Computed values

According to r2SCAN+rVV10, Ru(EtCp)2 adsorbed on β-Si3N4(0001) with 6.0 OH and 6.0 NH per nm² (coverage 0.67 per nm², intact) (remark: the surface is metastable, as it has a lower form) has a min. nonbonded d(Ru···H), Ru in adsorbate, H in surface of 2.56 angstrom and a maximum change in Ru–C bond length upon adsorption of 0.019 angstrom.
At the r2SCAN+rVV10 level, RuCp2 adsorbed on amorphous Al2O3 with 7.2 OH per nm² (molecular adsorption, coverage 0.90 nm⁻²) (remark: one small patch, and a learned potential made the glass; the surface is metastable, as it has a lower form) shows a min. nonbonded d(Ru···H), Ru in adsorbate, H in surface of 2.84 angstrom and a maximum change in Ru–C bond length upon adsorption of 0.013 angstrom.
At the r2SCAN+rVV10 level, (benzene)(1,3-cyclohexadiene)ruthenium adsorbed on TiN(111), with a full layer of O in the places of the next N, and H on one O in three (molecular adsorption, coverage 1.08 nm⁻²) (remark: an idealized termination) shows a min. nonbonded d(Ru···H), Ru in adsorbate, H in surface of 2.72 angstrom, a maximum change in Ru–C bond length upon adsorption of 0.054 angstrom and a largest change in C-C bond length on adsorption of -0.014 angstrom.
According to r2SCAN+rVV10, Ru(EtCp)2 adsorbed on hydroxylated rutile SnO2(110), with 4.7 terminal OH and 4.7 bridging OH per nm² (molecular adsorption, coverage 0.78 nm⁻²) (remark: the gap nearly closes, so it's sensitive to the cell and method) has a min. nonbonded d(Ru···H), Ru in adsorbate, H in surface of 2.88 angstrom and a maximum change in Ru–C bond length upon adsorption of 0.025 angstrom.
According to r2SCAN+rVV10, RuCp2 adsorbed on amorphous Si2N2O with 1.7 NH2, 3.4 OH and 3.4 NH per nm² (molecular adsorption, coverage 0.85 nm⁻²) (remark: one small patch, and a learned potential made the glass; the surface is metastable, as it has a lower form) has a min. nonbonded d(Ru···H), Ru in adsorbate, H in surface of 2.83 angstrom and a maximum change in Ru–C bond length upon adsorption of 0.016 angstrom.
At the r2SCAN+rVV10 level, (benzene)(1,3-cyclohexadiene)ruthenium adsorbed on hydroxylated anatase TiO2(001), with 4.7 terminal OH per nm² (molecular adsorption, coverage 0.78 nm⁻²) (remark: the real surface's reconstruction is left out) shows a min. nonbonded d(Ru···H), Ru in adsorbate, H in surface of 2.52 angstrom, a maximum change in Ru–C bond length upon adsorption of 0.060 angstrom and a largest change in C-C bond length on adsorption of 0.013 angstrom.
According to r2SCAN+rVV10, RuCp2 adsorbed on amorphous SiO2 with 2.1 OSiMe3 and 2.1 OH per nm² (molecular adsorption, coverage 0.69 nm⁻²) (remark: distant slab atoms move, so it may depend on the cell's size; one small patch, and a learned potential made the glass; the surface is metastable, as it has a lower form) has a min. nonbonded d(Ru···H), Ru in adsorbate, H in surface of 2.55 angstrom and a maximum change in Ru–C bond length upon adsorption of 0.020 angstrom.